Calculated properties

Cs2MnPdCl6 [P4/mmm] was studied in r2SCAN+U+rVV10, where its theoretical bandgap energy equals 0.69 eV.
RbFe2F6 [I41] was studied in r2SCAN, where its theoretical bandgap energy equals 0.00 eV.
Within HSE06 with spin-orbit coupling, RhVO4 [Pmmn] is found to have a theoretical bandgap energy of 0.98 eV.
MgZrN2 [Fd-3m] was studied in HSE06, where its theoretical bandgap energy equals 1.70 eV.
RbSnBr2F [Cm] was studied in HSE06, where its theoretical bandgap energy equals 2.63 eV.
Within HSE06, BPO4 [Pc] is found to have a theoretical bandgap energy of 9.19 eV.
cubic perovskite CsSrCl3 (start: r²SCAN) was studied in GW (G0W0 from r2SCAN), where its theoretical bandgap energy equals 8.22 eV.
KLuMo2O8 [P-3m1] was studied in HSE06, where its theoretical bandgap energy equals 5.56 eV.